1. BaSr2(PO4)2 (R3m), temperature: 300: Boltzmann equation in the hybrid HSE06 average phonon linewidth as a percentage of frequency at room temperature from a BTE calculation at the HSE06 level 15.91 %
2. Gd₂TiO₅ (#62), temperature: 300: Boltzmann equation in the hybrid HSE06 average phonon linewidth as a percentage of frequency at room temperature from a BTE calculation at the HSE06 level 2.37 %, wave-like tunneling fraction of κL at room temperature from the Boltzmann transport equation with HSE06 8.75 %
3. Cu3Mg(OH)6Cl2 (R-3m), temperature: 300: Boltzmann equation in the hybrid HSE06 average phonon linewidth as a percentage of frequency at room temperature from a BTE calculation at the HSE06 level 3.28 %, wave-like tunneling fraction of κL at room temperature from the Boltzmann transport equation with HSE06 6.08 %
4. CuGeAsTe (#160), temperature: 300: Boltzmann equation in the hybrid HSE06 average phonon linewidth as a percentage of frequency at room temperature from a BTE calculation at the HSE06 level 0.92 %, wave-like tunneling fraction of κL at room temperature from the Boltzmann transport equation with HSE06 0.41 %
5. BaSrCoN₂ (#12), temperature: 300: Boltzmann equation in the hybrid HSE06 average phonon linewidth as a percentage of frequency at room temperature from a BTE calculation at the HSE06 level 6.90 %, wave-like tunneling fraction of κL at room temperature from the Boltzmann transport equation with HSE06 20.27 %
6. Na3Cu2FeO6 (C2/m), temperature: 300, grain: 50: Boltzmann equation in the hybrid HSE06 average phonon linewidth as a percentage of frequency at room temperature from a BTE calculation at the HSE06 level 3.84 %, wave-like tunneling fraction of κL at room temperature from the Boltzmann transport equation with HSE06 11.24 %
7. Cr2SnTeO8 (Cmmm), temperature: 300: Boltzmann equation in the hybrid HSE06 average phonon linewidth as a percentage of frequency at room temperature from a BTE calculation at the HSE06 level 0.60 %, wave-like tunneling fraction of κL at room temperature from the Boltzmann transport equation with HSE06 1.00 %
8. La₂SnTe (#15): Boltzmann equation in the hybrid HSE06 average phonon linewidth as a percentage of frequency at room temperature from a BTE calculation at the HSE06 level 0.45 %